| formula | space group | functional | remark | result | measured |
|---|---|---|---|---|---|
| tetragonal RuSrO3 | #140 | DFT (r2SCAN) | - | cell length a 5.515 Å; c-axis lattice parameter 7.975 Å; density 6.480 g/cm³; nearest-neighbor distance averaged over all atoms 2.099 Å; minimum first-shell distance around O 1.981 Å; longest O bond length in the first coordination shell 1.994 Å | RuSrO3 (orthorhombic perovskite, Pnma): density = 6518 kg/m³ |
| orthorhombic CsFr3Br4F4 | #38 | DFT (PBEsol) | without LO-TO splitting | highest-frequency Γ mode without LO–TO splitting 278 cm⁻¹ | - |
| monoclinic V2Zr2CN | #10 | SevenNet-0 (machine-learned potential) | - | cell volume per atom 14.0 Å³ per atom | - |
| cubic Cs3SO4F | #215 | SevenNet-0 (machine-learned potential) | - | B0 24 GPa | - |